formula	symmetry	case	method	remark	result	measured
Ga2 Sn1 Y5	Fmmm, no. 69	substitutional Sb on the Sn site (Sb_Sn), substitution level 1/4	GGA-PBEsol	doubtful: it relaxed to a cell whose proportions differ from the given one's by over 8%	ΔE_sub -0.46 eV	-
epsilon-In2S3	-	substitutional As on the S site (As_S), substitution level 1/18	GW (G0W0 from r2SCAN)	doubtful	calculated maximum gap around the Fermi energy 0.446 eV; calculated energy separation between the highest filled and lowest empty states 0.446 eV	undoped In2S3 (β, I41/amd): band gap = 2.0 eV
S3 Ti1	-	neutral antisite Ti on the S sublattice (Ti_S) (4-fold site) in a sheet, calculated in a cell of 32 atoms	HSE12s	doubtful	ionization energy 6.55 eV	-
Bi1 Ho1 Ni1	F-43m, no. 216	-	HSE	-	net magnetic moment μ 1.21 μB/atom	-
La3 Ni1 Sn1	P63/mmc, no. 194	substitutional Pb on the Sn site (Pb_Sn), substitution level 1/6	r2SCAN+SOC	doubtful: the cells may differ in a second way, such as a distortion that only some of them made, so their differences needn't come from the stated change	electronic density of states near the Fermi level (within about 0.4 eV) 0.979 states/eV per atom	-
Ge1 N2 Si1 V4(11-20) surface	P-6m2, no. 187	thickness t = 7.3 Å	GGA-PBEsol	-	surface formation energy 2.22 J m-2	-
B2 Ga1 P3(100) surface	Imm2, no. 44	thickness t = 8.4 Å	HSE	-	calculated lowest direct band-gap energy E_dir 1.488 eV	-
Ag4 La5(010) surface	C2/m, no. 12	thickness t = 8.0 Å	r²SCAN	-	surface formation energy 0.81 J m-2	-
In1 Ni1 Pd1 Y1	-	(110) thin film, ca. 9 Å thick, outermost indium exchanged for lead	GGA-PBEsol	-	average distance from each atom to its closest neighbor 2.699 Å; thickness t measured between outermost atomic centres 7.435 Å; distance from a substituent to the closest unsubstituted atom of the slab 2.762 Å	-
LiCaAs	P4/nmm	(001) surface, 13.7 Å film	DFT-LDA	-	ionization energy 2.85 eV	-
Ba3 Fe2 Mg1 O9	P-3m1, no. 164	substitutional Ru on the Fe site (Ru_Fe), substitution level 1/6	r2SCAN+rVV10	-	net magnetic moment of the simulation cell (spin only) 0.000 μB; largest local spin magnetic moment μ_spin 2.374 μB	-
C8 Nb1 Ta3 Ti4	P-1, no. 2	substitutional B on the C site (B_C) (site 4 of 4), substitution level 1/16	SOGGA11	-	electronic density of states near the Fermi level (within about 0.4 eV) 0.296 states/eV per atom	-
Ba1 O5 Pd1 Tb2	P4/mbm, no. 127	-	GGA-PBEsol	-	largest local spin magnetic moment μ_spin 5.797 μB	-
Cr1 Ir1	P-6m2, no. 187	substitutional Pd on the Ir site (Pd_Ir), substitution level 1/18	GGA-PBEsol	-	ΔE_sub 0.89 eV	-
La2ScRh4P3	P-4m2	neutral La interstitial, 30-atom cell, from the pure elements	r²SCAN	-	energy of formation 4.67 eV	-
Hf5 Mn1 Sb2(101) surface	I4/mcm, no. 140	thickness t = 12.2 Å	r²SCAN	-	net magnetic moment μ 0.17 μB/atom	-